Within MACE-MPA-0 (machine-learned potential), MgO₂Sn [P2₁/m] (-0.5% strain applied along the [010] axis) is found to have an energy relative to the unstrained cell of 0.062 meV/atom and a uniaxial stress, positive in tension of -0.238 GPa.

Within rigid-ion Morse (force field), ordered Ge₀.₅Si₀.₅O₂ [Cmmm] (+2.4% [001] uniaxial strain, lateral dimensions fixed) is found to have an energy relative to the unstrained cell of 8.598 meV/atom and a uniaxial stress, positive in tension of 12.48 GPa.

Within EAM (force field), AgCuMg [Imma] (+2% [010] uniaxial strain, lateral dimensions fixed) is found to have an energy relative to the unstrained cell of 2.438 meV/atom and a uniaxial stress, positive in tension of 2.179 GPa.

Within GGA-PBE, a two-dimensional crystal of BrINbO (in-plane εxx = εyy = -1.5%) is found to have an energy relative to the unstrained cell of 4.395 meV/atom and a mean in-plane stress, positive in tension of -1.274 N/m.

CaH₂O₂ [P-3m1] (-0.75% (0001) biaxial strain) was studied in PET-OMat-S+D3(BJ) (machine-learned potential), where its energy relative to the unstrained cell equals 0.477 meV/atom and its mean in-plane stress, positive in tension equals -0.972 GPa.

AsK₄PZn [R3m] (+3% [11-20] uniaxial strain, lateral dimensions fixed) was studied in MACE-MPA-0 (machine-learned potential), where its energy relative to the unstrained cell equals 2.556 meV/atom and its uniaxial stress, positive in tension equals 0.737 GPa.

Within PET-OMat-S (machine-learned potential), Au₂Bi₄LaY [P4mm] (+2% strain applied along the [100] axis) is found to have an energy relative to the unstrained cell of 1.723 meV/atom and a uniaxial stress, positive in tension of 0.982 GPa.

Within PET-OMat-S (machine-learned potential), GaSc3O6 [R3] (-0.5% biaxial strain in the (0001) plane) is found to have an energy relative to the unstrained cell of 0.636 meV/atom and a mean in-plane stress, positive in tension of -1.770 GPa.